{"compound": "a-Zn33.3Hf11.1O55.6", "method": "r2SCAN+rVV10", "remark": "a learned potential made the glass", "dielectric constant (electronic part)": 4.16, "ε(0)": 16.3}
{"compound": "a-GaSbTe (atomic ratio Ga:Sb:Te = 23:30:47)", "method": "r2SCAN+rVV10", "remark": "a learned potential made the glass", "dielectric constant (electronic part)": 17.6, "ε(0)": 33.7}
{"compound": "a-In33.2Zn4.9Al2.9O59", "method": "r2SCAN+rVV10", "remark": "a learned potential made the glass", "dielectric constant (electronic part)": 4.40, "ε(0)": 16.3}
{"compound": "a-In26Zn8.9Sn5.7O59.3", "method": "r2SCAN+rVV10", "remark": "a learned potential made the glass", "dielectric constant (electronic part)": 4.46, "ε(0)": 15.6}